First-principles data

monoclinic HfO2 (P21/c, No. 14), In–Cu defect pair (In_Hf–Cu_i), charge +1, spin 1/2, about C1 symmetry, nucleus: Hf with 7 O at 2.05 to 2.22 Å and 1 Cu at 2.58 Å, 2.58 Å from the atom with the most spin by r2SCAN on HSE06 geometries => net unpaired spin inside the atomic Voronoi polyhedron -0.006 electrons